First-principles data

[a learned potential] Ba6Mg19In4 in F-43m, #216, pair: In Mg: lowest energy to swap two atoms with a machine-learned force field (MLFF-optimized cells, not reoptimized by DFT) = -0.35 eV, lowest alternative site-ordering energy with the crystal as zero, by MLIP on cells optimised with the MLIP and not DFT (smallest cells, or any cell when clearly below zero) = -14 meV/atom
[a learned potential] breithauptite (NiSb) in P63/mmc: lowest energy to swap two atoms with a machine-learned force field (MLFF-optimized cells, not reoptimized by DFT) = 4.60 eV, lowest alternative site-ordering energy with the crystal as zero, by MLIP on cells optimised with the MLIP and not DFT (smallest cells, or any cell when clearly below zero) = 687 meV/atom